Simulation summary

At the DFT-r2SCAN level, Li2MgCl4 [Cmmm] shows a hole self-trapping energy of 0.95 eV and a depth of the self-trapped hole's level of 2.61 eV.
At the r2SCAN+rVV10 level, cubic Ir4K3Ge4(110) surface [I-43m] (another termination) shows a surface energy of 1.03 J/m².